DFT results

Q: What does r²SCAN+SOC give for Sr3Pd3Ga2Sn in Amm2 (remark: doubtful: it includes the strain energy of another functional's geometry)?
A: The excess enthalpy over a mechanical mixture of P-62m SrPdGa and P-62m SrPdSn is 0.781 meV per atom.